Calculated properties

r2SCAN predicts that Sc2SnC [P63/mmc] has a calculated density of 5.02 g/cc, a formation energy ΔEcp relative to the most competing phases of -38 meV atom⁻¹, an E_coh per atom of 5.52 eV atom⁻¹ and a density of states at the Fermi level of 0.41 per eV per atom.
r²SCAN+rVV10 predicts that FeIn3Al8Sb12 [P1, triclinic] (element: Fe) has a ⁵⁷Fe ΔδIS (max − min over sites) of 0.00 mm/s and a ⁵⁷Fe quadrupole splitting of 0.09 mm/s.
r2SCAN gives PdAl2 [Fm-3m, cubic] an rms Fermi velocity of 11.42 10⁵ m/s, an a-axis plasma energy ħω_p of 8.55 eV, a plasma energy along the b direction of 8.55 eV and a plasma frequency ωp along c of 8.55 eV.
r²SCAN+rVV10 predicts that a (101)-oriented MgPtIn surface [Pnma, orthorhombic] has a surface energy per unit area of 1.2 J m⁻².